Li₂TlNbO₄ (I4̄2m, #121) by GW (G0W0 from PBEsol) => calculated band gap 4.52 eV
C4H12Cl2PtS2 (P21/c), at 0.5 GPa by HSE06+D3 => longest distance from C to its first shell of neighbours 1.089 Å, change in volume -4.087 %